First-principles data

1. O1 Zn1, interstitial Fe, defect charge +3, spin magnetic moment 5 μ$_{B}$: DFT-HSE06 d$_{NN}$(Fe–O) 1.84 Å, Fe–O stretching force constant for the nearest O atom 14.9 eV/Å², Fe–O distance (2nd to 3rd nearest O atoms) 1.89 Å, k$_{stretch}$(Fe–O) for the 2nd–3rd closest O atoms to Fe 11.2 eV/Å², separation between iron and its 4th closest neighboring oxygen atom 1.95 Å, Fe–O stretching force constant for the 4th nearest O atom 7.7 eV/Å²
2. C-type Y$_{2}$O$_{3}$, Y-site Mn, yttrium site having 6 oxygen neighbours, mean distance 2.28 Å, excess of spin-up over spin-down worth 4 μB at charge 0 and 5 μB at charge -1: HISS (remark: the host also self-traps holes; such values missed their lab check) vertical luminescence energy for valence-band hole capture, initial defect charge -1 1.23 eV, vertical valence-band-to-defect transition energy, initial charge 0 5.07 eV
3. slab model of the tetragonal ZrO$_{2}$ (101) surface (P42/nmc, free-standing, 6 cation layers), indexed with a = 3.6 Å, b = 3.6 Å, c = 5.2 Å, no adsorbates, Nd-doped in the second cation layer, 2 Nd on Zr sites and 1 O vacancy per 45 Å² cell: r2SCAN+rVV10 (remark: not checked against measurements) Nd incorporation energy from hexagonal Nd$_{2}$O$_{3}$ with monoclinic ZrO$_{2}$ formed -0.465 eV per Nd, change in vacuum-level offset upon doping (face nearer the dopants minus far face) -1.21 eV
4. wurtzite-type ZnO containing Y at 8.33% of cation sites and charge-balancing cation vacancies at 4.17% of cation sites, zero stress, single Zn$_{42}$Y$_{4}$O$_{48}$ SQS, lowest-energy unconstrained switching path found, 48 f.u. reversed: HSE06 on r2SCAN+rVV10 geometries (remark: not checked against measurements) energy barrier to polarisation reversal, ΔE$_{b}$ 46.6 meV per formula unit
5. reaction Co(tmeda)Cl2(g) + 5/3 AlI3(g) → CoAl(s) + 2/3 AlCl3(g) + 1/2 C2H4(g) + 2 HCN(g) + 5/2 I2(g) + 3 CH4(g), tmeda: tetramethylethylenediamine: ωB97M(2) with measured sublimation enthalpies and rev-vdW-DF2's formation energy of the solid (remark: the same calculation in ωB97M-V missed its lab check) reaction enthalpy ΔH at T = 298 K 4.48 eV
6. outer-site C_N defect in freestanding single-layer MoSi$_{2}$N$_{4}$: rev-vdW-DF2 (remark: a shallow level, mostly set by the cell's size; depends on the cell's size; such values missed their lab check) ε(0/-) − E$_{v}$ 0.39 eV, E$_{c}$ − ε(0/-) 1.37 eV, ε(0/-1) vs. vacuum -5.19 eV
7. the reaction H2* → 2 H* on Ir(211) precovered with 2.2 acac per nm², 1.82 nm² cell, acac: acetylacetonate: harmonic transition-state theory on rev-vdW-DF2 (remark: this method missed its lab check on clean surfaces' barriers; the saddle is mainly another motion than the bond's breaking) common logarithm of the rate constant of the back reaction in s⁻¹ per site, at 300 °C and unit coverages 4.8, log10 γ (reaction probability per gas-phase collision with the surface, no blocking by the layer, 300 °C) -2.2
8. Si (Fd$\bar{3}$m), (111) cleavage through a layer of substitutional Ge on Si sites, 1 Ge per primitive in-plane unit cell (planar density 7.8 × 10¹⁴ cm⁻²), electrically neutral cell, fracture plane between layers originally 2.36 Å apart: DFT-r2SCAN energy per unit area to pull the two half-crystals rigidly apart by 0.25 Å 0.235 J m⁻², energy per unit area to pull the two half-crystals rigidly apart by 0.45 Å 0.605 J m⁻², energy per unit area to pull the two half-crystals rigidly apart by 0.6 Å 0.915 J m⁻², energy per unit area to pull the two half-crystals rigidly apart by 0.65 Å 1.019 J m⁻², energy per unit area to pull the two half-crystals rigidly apart by 0.9 Å 1.524 J m⁻², energy per unit area to pull the two half-crystals rigidly apart by 1.4 Å 2.356 J m⁻²
9. H-covered 4H-SiC(11-20), neutral O atom on C's site, 1.07 nm² cell: RPBE//r2SCAN+rVV10 (remark: r2SCAN+rVV10 missed its lab check; includes a rearrangement of the surface; other bonds change too; the dopant has lost some of that site's bonds) E$_{seg}$,5→surf (negative if favorable) -0.95 eV, segregation energy from the fifth atomic layer to the second atomic layer (negative if favourable) -0.59 eV
10. Al1 Ga3 P4 (P$\bar{4}$3m), Ga-site Ca, atomically ordered alloy: DFT-HSE06 Ca–P nearest-neighbour bond length for charge 0 2.66 Å, displacement of Ca from the lattice site in charge state 0 0.31 Å, Ca–P nearest-neighbour bond length for charge -1 2.64 Å, displacement of Ca from the lattice site in charge state -1 0.04 Å
11. HCOO adsorbed on Ru(0001) precovered with 1.3 chd per nm², 1.59 nm² cell, chd: 1,3-cyclohexadiene: optB88-vdW//rev-vdW-DF2 (remark: the same calculation in rev-vdW-DF2 missed its lab check on clean surfaces; the search may have missed a lower arrangement of the layer; the clean surface's cell may differ in width) ΔE$_{ads}$ relative to the clean surface (positive = weaker adsorption) -0.07 eV
12. aqueous conversion of [ScCl2(OH)(H2O)3] (distorted octahedral, singlet) to [ScCl2(OH)(H2O)4] (pentagonal bipyramidal, singlet), equation balanced using liquid H2O: PBE0-D3(BJ)/SMD//B3LYP-D4 with no outer waters (remark: not checked against measurements) ΔG° at 25 °C 32.5 kJ/mol
13. Ta (P4$_{2}$/mnm), interstitial B, ground-state site, B–Ta coordination number 7, boron uptake from B$_{2}$H$_{6}$ with H$_{2}$ evolution: r2SCAN+rVV10 on rescaled r2SCAN geometries (remark: the same calculation in r2SCAN missed its lab check on heats of solution) energy of solution ΔE$_{sol}$ (ZPE not included) -0.39 eV, impurity solution energy after r2SCAN zero-point correction -0.73 eV
14. amorphous oxide with a metal composition of In:Ga:Zn = 1:3:6, O atom (bonded to 2 Ga and 1 Zn; 2.75 Å from the defect) at interstitial H (charge -1; as a hydroxyl; nearest metals Zn at 2.3 Å, Zn at 2.4 Å, Ga at 2.6 Å, Zn at 2.6 Å and In at 3.0 Å): DFT-r2SCAN (remark: such values missed their lab check; a learned potential made the glass; metals trap two of the electrons, and in HSE06 such forms are almost never as stable as charge +1; includes a lasting rearrangement of the glass) ¹⁷O NMR quadrupolar coupling parameter C_Q 4.83 MHz, asymmetry parameter η of the electric field gradient tensor 0.65
15. Cu (Fm-3m), Mo-Ti pair (Mo on Cu's site and Ti on Cu's site), 108-site supercell: RPBE on rescaled r2SCAN geometries (remark: the same calculation in r2SCAN missed its lab check on indium's pairs in Cu and Ag; the interaction reaches far, so further shells and periodic images may matter) binding energy (most stable structure identified, positive for attraction and negative for repulsion) 0.517 eV
16. gas-phase dissociative electron attachment e⁻ + MnCp(CO)2(PF3) → MnCp(CO)(PF3)⁻ + CO: ωB97M-V//ωB97X-D3(BJ) (remark: not checked against measurements; the double hybrid and the other functionals disagree) thermochemical threshold at 0 K 0.44 eV
17. Hf1 O4 Zr1 (Pc), O-site N complexed with Hf-site Ga, polar orthorhombic phase, Hf and Zr in alternate (001) planes, charge +2, on the O site with 2 Hf at 2.12 to 2.24 Å and 2 Zr at 2.15 to 2.26 Å, atom: O with 1 N at 1.47 Å, 1 Hf at 2.25 Å and 2 Zr at 2.26 to 2.30 Å, 1.5 Å from the defect: PBEsol ΔSCF on r2SCAN geometries (remark: such values missed their lab check) O 1s core-level shift relative to the same site in the perfect crystal 2.20 eV, O 1s core-level shift with respect to the site-averaged pristine bulk value 2.42 eV
18. hydroxylated bixbyite In$_{2}$O$_{3}$(111) with 3.4 bridging OH/nm², reaction OH* + MeOH → OMe* + H2O (surface group's replacement), slab model with a 1.78 nm² lateral cell: ωB97M-V//r2SCAN+rVV10 (remark: not checked against measurements; the barrier may be largely the molecule's release from another site) activation barrier from the adsorbed state 0.49 eV, apparent activation energy (TS relative to the separated reactants) -0.65 eV, reverse barrier relative to an intermediate state 0.29 eV, overall activation energy, largest rise from any state to a later one, with desorption included 1.09 eV
19. Hf1 N1 (Fm$\bar{3}$m), Cl$_{\mathrm{i}}$ migration, lowest-energy state has Cl occupying a N site with that N displaced, partial pressures of HCl and H$_{2}$ both 1 bar, assuming dilute solution and no compound: r2SCAN + harmonic transition-state theory (remark: not checked against measurements; the small cell strains the interstitial, raising its energy; the small cell strains the saddle, raising its energy) log10 permeability in atoms/(m·s) at 100 °C -123.1, log10 permeability in atoms/(m·s) at 400 °C -60.7, log10 permeability in atoms/(m·s) at 800 °C -31.6
20. a-Ga$_{2}$O$_{3}$, O atom (bonded to 3 Ga; to 4 Ga without the defect; 1.97 Å from the defect) at an O vacancy (charge 0; the missing O was bonded to 3 Ga; nearest metals Ga at 2.1 Å, Ga at 2.1 Å, Ga at 2.3 Å, Ga at 3.0 Å and Ga at 3.2 Å): HSE06 on r2SCAN geometries (remark: such values missed their lab check; a learned potential made the glass) ¹⁷O NMR quadrupolar coupling parameter C_Q 5.06 MHz
21. short-circuited Mo(110)/wurtzite Al$_{0.67}$Sc$_{0.33}$N(0001)/Mo(110) capacitor, 8 cation planes thick, ordered alloy with zigzag chains of the rarer cation, bcc Mo strained to fit the film, single domain, with 1/3 O added for each outermost cation at its top interface, polarized toward the top interface: TASK on r2SCAN+rVV10 geometries (remark: not checked against measurements; an interface reacted) normal component of the electric field within the film (negative if directed against the polarisation) 1.7 MV/cm
22. indium gallium oxide (amorphous, 2 In per 1 Ga), O atom (bonded to 2 In and 1 Ga; 3.20 Å from the defect) at interstitial H (charge -1; as H on metal; nearest metals In at 1.9 Å, In at 2.0 Å, In at 2.3 Å, Ga at 3.2 Å and In at 3.3 Å): HSE06 on r2SCAN geometries (remark: such values missed their lab check; a learned potential made the glass; usually not the lowest form at this charge) ¹⁷O NMR quadrupolar coupling parameter C_Q 5.87 MHz
23. TiN(111) with a complete NH monolayer at the would-be N positions, Cl atom (in Cl2Ti; bonded to Ti; accepting an H bond from N; one of 2 alike) of the adsorbed product of the step N-TiCl3* + H → N-TiCl2* + HCl (earlier: TiCl4 binds at N-H and loses Cl as HCl), adsorbed at an areal density of 1.08/nm²: PBEsol ΔSCF on r2SCAN+rVV10 geometries (remark: its lab check passed, but had no case like this; an idealized termination; the product may have lower forms) Cl 2p3/2 BE (vs. E$_{F}$, one-point calibration to experiment) 198.36 eV
24. amorphous oxide with a metal composition of In:Ga:Zn = 1:4:1, Ga atom (bonded to 5 O at 1.81 to 2.04 Å), pristine, quenched model 8: LAK on r2SCAN geometries (remark: such values missed their lab check; a learned potential made the glass) ⁷¹Ga quadrupole coupling C_Q (eQV_zz/h) 22.3 MHz